Simulation summary

fluorite CaF2, Ni hopping between interstitial positions, path: the lowest for long-range travel, charge +2; PBEsol (remark: a rival form or path lies close; the supercell may bias an open shell's anisotropy; not checked against measurements); slope of the migration barrier with tensile biaxial strain in the (001) plane (minimum over orientations) -118 meV/%; slope of the migration barrier with tensile biaxial strain in the (001) plane (maximum over orientations) -52 meV/%; slope of the migration barrier with tensile strain under uniaxial stress along [110] (minimum over orientations) -107 meV/%; slope of the migration barrier with tensile strain under uniaxial stress along [110] (maximum over orientations) 46 meV/%